Calculated properties

According to r2SCAN, TaRh2Au (Pmmn) has an electron occupation of the 5d subshell per tantalum atom of 3.8, an E_F-referenced center of mass of the occupied Ta 5d partial DOS of -3.19 eV, an electron occupation of the 4d subshell per rhodium atom of 8.3, an E_F-referenced center of mass of the occupied Rh 4d partial DOS of -2.80 eV, an electron occupation of the 5d subshell per gold atom of 9.5 and an E_F-referenced center of mass of the occupied Au 5d partial DOS of -5.46 eV.

According to r2SCAN, Zr2MnRh (Fm-3m) has an electron occupation of the 4d subshell per zirconium atom of 3.1, an E_F-referenced center of mass of the occupied Zr 4d partial DOS of -2.35 eV, an electron occupation of the 3d subshell per manganese atom of 5.7, an E_F-referenced center of mass of the occupied Mn 3d partial DOS of -2.58 eV, an electron occupation of the 4d subshell per rhodium atom of 8.3 and an E_F-referenced center of mass of the occupied Rh 4d partial DOS of -3.20 eV.